Simulation summary

regular hafnium-oxygen bond near the interface of amorphous HfO2 on amorphous InGaZn4O7, 0.9 Å into the amorphous HfO2 from interface 1, total charge 0, reaction: Hf-O + H2 → Hf-H + H-O; RPBE (remark: one path at one site in one model; not checked against measurements); activation energy for the reverse reaction, E_a,r: 0.80 eV
hydroxylated α-Al2O3(0001) with 15.3 bridging OH/nm², reaction O-H* + Mo(NtBu)2(NMe2)2 → O-Mo(NtBu)2(NMe2)* + HNMe2 (first ligand exchange), 1.37 nm² cell; rev-vdW-DF2//r2SCAN+rVV10 (remark: r2SCAN+rVV10 missed its lab check on barriers; other bonds change too); reverse activation energy from the adsorbed products: 0.40 eV
vacant O site near the boundary between non-crystalline Al2O3 and non-crystalline InGaZn4O7, 0.1 Å into the amorphous Al2O3 from interface 1, total charge +2, reaction: H in the O vacancy + H on a nearby anion → the vacancy + H2; HSE06 (remark: one path at one site in one model; an end point may not be fully relaxed; more than one step, with one saddle converged; not checked against measurements); activation energy for the reverse reaction, E_a,r: 0.19 eV
low-cristobalite SiO2(101) carrying 4.9 single silanol (≡Si–OH) sites per nm², etch step (*O)Si(CH3)3 + HF(g) + NH3(g) → *OH + NH3(g) + SiF(CH3)3(g) (HF breaking the last Si-O back bond, with NH3 as the proton's relay), 1.63 nm² cell; HSE06-D3(BJ)//r2SCAN+rVV10 (remark: r2SCAN+rVV10 missed its lab check on barriers; a higher saddle may lie on the way; a lower path may exist; other bonds change too; the saddle covers only a later part of the step; the saddle covers only part of the step); reverse activation energy relative to the adsorbed products: 0.95 eV
pristine MgO(100), etch step Br2(g) → Br (on 1 Mg) + Br (on 1 O) (Br2 breaking its Br-Br bond), 1.41 nm² cell; rev-vdW-DF2//r2SCAN+rVV10 (remark: not checked against measurements; the product is barely a minimum); ΔE‡_rev: -0.04 eV
an N dangling bond (backed by two Si) near the interface of Si3N4 on Si(001), 1.6 Å into the amorphous Si3N4 from interface 2, total charge +1, reaction: N-H → bare N + H in a nearby bond; HSE06 (remark: one path at one site in one model; the atom ends bonded to another, not bare; a carrier stays in the bands, so the reacting atoms have another charge; not checked against measurements); activation energy for the reverse reaction, E_a,r: 1.16 eV; reaction energy, ΔE: 2.10 eV
bare monoclinic HfO2(-111), etch step *HfBr + HBr(g) → *HfBr-Br + H (on 1 O) (HBr splitting its H-Br bond; once the site has reacted with 1 HBr), 1.31 nm² cell; HSE06-D3(BJ)//r2SCAN+rVV10 (remark: not checked against measurements; the product isn't quite the equation's; the saddle may be that of another motion); E_a,rev (from an intermediate): 0.79 eV
otherwise H-covered 4H-SiC(0001) with bilayer steps, reaction BH2* → BH* + H* (decomposition of an adsorbed fragment; the group's H moves to a surface C atom that is two bonds from its site) at two neighbouring atoms of a step's edge (C-BH2 and bare C), 2.62 nm² cell; HSE06-D3(BJ)//r2SCAN+rVV10 (remark: r2SCAN+rVV10 missed its lab check on barriers; other bonds change too); backward reaction barrier: 1.51 eV
Cl-terminated Ge(110), reaction GeH4(g) + Cl* → GeH3* + HCl(g) (exchange with a surface group; the two bonds swap partners) at a surface Ge atom, 1.36 nm² cell; HSE06-D3(BJ)//r2SCAN+rVV10 (remark: not checked against measurements; a state may be no true minimum; includes the strain of a crowded layer); reverse activation energy from the adsorbed products: 0.29 eV
threefold-coordinated Ga atom with one dangling bond and three N neighbours, near the interface between SiO2 and the polar faces of Al0.25Ga0.75N, 0.6 Å into the Al0.25Ga0.75N from interface 1, the metal face, (0001), of Al0.25Ga0.75N against SiO2, total charge +1, reaction: Ga-H + H on an anion → bare Ga + H2; r2SCAN (remark: one path at one site in one model; not checked against measurements); activation energy for the reverse reaction, E_a,r: 0.21 eV
an O vacancy near the interface of amorphous Al2O3 on amorphous InGaZnO4, 1.6 Å into the amorphous InGaZnO4 from interface 2, total charge +1, reaction: H in the O vacancy → the vacancy + H on a nearby anion; HISS (remark: one path at one site in one model; the products have a lower arrangement; not checked against measurements); activation energy for the reverse reaction, E_a,r: 1.06 eV; reaction energy, ΔE: 0.74 eV
AlOF (amorphous), ligand transfer F* + Hacac → acac* + HF, which hands acac to a top Al atom (originally bonded to 4 F and 2 O), 1.39 nm² cell; RPBE//r2SCAN+rVV10 (remark: r2SCAN+rVV10 missed its lab check on barriers; a higher saddle may lie on the way; a lower path may exist; one site of one small amorphous model; other bonds change too; the barrier may be largely the molecule's release from another site; the starting site has a lower form); reverse activation energy from the adsorbed products: 0.16 eV
an O vacancy near the interface of monoclinic HfO2(001) on amorphous SiO2, 5.9 Å into the monoclinic HfO2 from interface 1, total charge +2, reaction: H in the O vacancy + H on a nearby anion → the vacancy + H2; r2SCAN (remark: one path at one site in one model; not checked against measurements); activation energy for the reverse reaction, E_a,r: 0.09 eV
an O vacancy near the interface of orthorhombic Hf0.5Zr0.5O2(100) on amorphous SiO2, 5.0 Å into the amorphous SiO2 from interface 1, total charge 0, reaction: Si-Si + H2O → Si-OH + H-Si; r2SCAN+rVV10 (remark: one path at one site in one model; may include a change elsewhere in the stack; the products have a lower arrangement; not checked against measurements); activation energy for the reverse reaction, E_a,r: 2.52 eV
regular Si-Si bond near the interface of SiO2 on relaxed Si0.25Ge0.75(001), 0.7 Å into the Si0.25Ge0.75 from interface 2, total charge +1, reaction: Si-H-Si → Si-Si + H on a nearby anion; r2SCAN (remark: one path at one site in one model; the products have a lower arrangement; not checked against measurements); activation energy for the reverse reaction, E_a,r: 1.29 eV; reaction energy, ΔE: 0.61 eV
threefold-coordinated Ga atom with one dangling bond and three N neighbours, near the interface between Si3N4 and the polar faces of Al0.25Ga0.75N, 0.6 Å into the Al0.25Ga0.75N from interface 1, the metal face, (0001), of Al0.25Ga0.75N against Si3N4, total charge 0, reaction: Ga• + H2 → Ga-H + H; r2SCAN+rVV10 (remark: one path at one site in one model; the released atom ends up bonded, not free; an end point may not be fully relaxed; more than one step, with one saddle converged; not checked against measurements); activation energy for the reverse reaction, E_a,r: 0.04 eV
Si dangling bond with one Ge, one O and one Si neighbour near the interface of HfO2/SiO2 on (001)-oriented Si0.75Ge0.25 strained to Si, 0.6 Å into the Si0.75Ge0.25 from interface 1, the upper (001) face of Si0.75Ge0.25 against SiO2, total charge 0, reaction: Si-H → bare Si + H on a nearby anion; r2SCAN (remark: one path at one site in one model; the products have a lower arrangement; the same calculation in HSE06 missed its lab check); activation energy for the reverse reaction, E_a,r: 0.17 eV; reaction energy, ΔE: 3.19 eV
(0001) surface of ruthenium carrying 1.0 F per nm² on the terrace, etch step *RuO3 + *F → RuO3F(g) (the Ru is an adatom, and takes F from the terrace), 1.01 nm² cell; rev-vdW-DF2//r2SCAN+rVV10 (remark: not checked against measurements; a structure isn't fully relaxed; its electronic state is in doubt; other bonds change too); reverse activation energy from the adsorbed products: 0.16 eV
clean (-111) facet of m-ZrO2, etch step *ZrF + HF(g) → *ZrF-F + H (on 1 O) (HF splitting its H-F bond; once the site has reacted with 1 HF), 1.33 nm² cell; RPBE//r2SCAN+rVV10 (remark: not checked against measurements; a higher saddle may lie on the way; the saddle covers only a later part of the step; the saddle covers only part of the step); backward reaction barrier: -0.04 eV
Si_3≡Si• defect near the interface of SiO2 on Si-strained Si0.75Ge0.25(001), 0.8 Å into the Si0.75Ge0.25 from interface 2, total charge +1, reaction: Si-H + H in a bond of the channel → bare Si + H2; HSE06 (remark: one path at one site in one model; the H2 is bound to the site; this method missed its lab check); activation energy for the reverse reaction, E_a,r: 0.38 eV
Si(100)-(2×1) slab fully Br-capped at the dimers, one Br per dimer atom, etch step (*Si)2(*SiBr)SiBr + Br2(g) → (*Si)2SiBr2 + *SiBr2 (Br2 breaking the Si-Si dimer bond), 1.18 nm² cell; HSE06-D3(BJ)//r2SCAN+rVV10 with a ωB97M-V cluster correction (remark: r2SCAN+rVV10 missed its lab check on barriers; a ligand bridges two atoms, which the equation doesn't show; a lower path may exist); backward reaction barrier: 1.02 eV
otherwise H-terminated Si(001)-(2×1), reaction Si2H6(g) → SiH3* + SiH3* (dissociative adsorption; SiH3 goes to the Si atom and SiH3 to the Sn atom) at the two atoms of one dimer (bare Si and bare Sn), 2.36 nm² cell; HSE06-D3(BJ)//r2SCAN+rVV10 with a ωB97M-V cluster correction (remark: r2SCAN+rVV10 missed its lab check on barriers; one fragment hasn't reached its own site; other bonds change too); backward reaction barrier: 0.47 eV
V_O near the amorphous-Al2O3/ZnO(11-20) interface, 2.3 Å into the ZnO from interface 1, total charge +1, reaction: H in the O vacancy → the vacancy + H on a nearby anion; r2SCAN (remark: one path at one site in one model; the products have a lower arrangement; not checked against measurements); activation energy for the reverse reaction, E_a,r: 0.40 eV; reaction energy, ΔE: 1.10 eV
C3≡Si• dangling bond near the SiO2/4H-SiC(1-100) interface, 0.2 Å into the 4H-SiC from interface 1, total charge 0, reaction: Si• + H2 → Si-H + H; HSE06 (remark: one path at one site in one model; the end was held apart, and is no minimum; a doubtful saddle; no saddle lies above both ends; this method missed its lab check); activation energy for the reverse reaction, E_a,r: 0.00 eV
H-covered Si(001)-2×1, with its top layer of Ge, reaction H* + H* → H2(g) (recombinative desorption) at neighbouring atoms of two dimers in one row (Ge-H and Ge-H), 2.36 nm² cell; rev-vdW-DF2//r2SCAN+rVV10 (remark: r2SCAN+rVV10 missed its lab check on barriers; its electronic state is in doubt); reverse activation energy from the adsorbed products: -0.05 eV
amorphous Si3N4 functionalized with NH2 (4.3/nm²) and NH (4.3/nm²), etch step (*N)SiF3 + HF(g) + NH3(g) → *NH + NH3(g) + SiF4(g) (HF breaking the last Si-N back bond, with NH3 as the proton's relay; once the site has reacted with 2 HF; the site also has a dative bond to *NH2), at the Si that starts bonded to F at 1.61, F at 1.61, F at 1.63, N at 1.73 and N at 2.15 Å, whose 1.73 Å bond breaks, 1.16 nm² cell; HSE06-D3(BJ)//r2SCAN+rVV10 (remark: r2SCAN+rVV10 missed its lab check on barriers; a higher saddle may lie on the way; its edge-sharing tetrahedra may be unusually reactive; one patch of a glass that a learned potential made; one site of one small amorphous model; the by-product is still bonded; the surface is metastable, as it has a lower form); reverse activation energy relative to the adsorbed products: 1.15 eV
Si4O5N2 on a Si(001) substrate, Si dangling bond (backed by three Si, a model of the Pb1 centre) near the interface, 1.0 Å into the Si from interface 2, total charge 0, reaction: Si• + H2O → Si-OH + H; HISS (remark: one path at one site in one model; the bonds that change differ from those named; the released atom ends up bonded, not free; not checked against measurements); activation energy for the reverse reaction, E_a,r: 0.56 eV
dangling bond on an As atom bonded to two Ga and one Al, close to the interface of As-terminated GaAs(001) with Al2O3, 1.0 Å into the GaAs from interface 2, the lower As-terminated (001) face of GaAs against Al2O3, total charge 0, reaction: As-H → bare As + H in a nearby bond; RPBE (remark: one path at one site in one model; the bonds that change differ from those named; the products have a lower arrangement; not checked against measurements); activation energy for the reverse reaction, E_a,r: 0.34 eV; reaction energy, ΔE: 1.22 eV
(110) surface of niobium carrying 3.3 F per nm² on the terrace, etch step *NbOF + *F → NbOF2(g) (the Nb is an adatom, and takes F from the terrace), 1.23 nm² cell; r2SCAN+rVV10 (remark: not checked against measurements; a higher saddle may lie on the way; its electronic state is in doubt; the product is barely a minimum); reverse activation energy from the adsorbed products: 0.02 eV
regular Ge-O bond near the interface of GeO2 on Ge(001), 1.4 Å into the amorphous GeO2 from interface 1, total charge 0, reaction: Ge-O + HF → Ge-F + H-O; r2SCAN+rVV10 (remark: one path at one site in one model; may include a change elsewhere in the stack; the bonds that change differ from those named; more than one step, with one saddle converged; not checked against measurements); activation energy for the reverse reaction, E_a,r: 0.55 eV
regular Al-Sn bond near the interface of amorphous Al2O3 on SnO(001), 0.7 Å into the SnO from interface 1, total charge 0, reaction: Al-Sn + H2O → Al-OH + H-Sn; RPBE (remark: one path at one site in one model; an end point may not be fully relaxed; not checked against measurements); activation energy for the reverse reaction, E_a,r: 1.64 eV
silicon dangling bond with three oxygen back bonds near the interface between SiO2 and Si(001) (model 2), 2.6 Å into the amorphous SiO2 from interface 1, total charge 0, reaction: Si-H + H2O → Si-OH + H2; r2SCAN (remark: one path at one site in one model; the products have a lower arrangement; not checked against measurements); activation energy for the reverse reaction, E_a,r: 2.59 eV; reaction energy, ΔE: -0.78 eV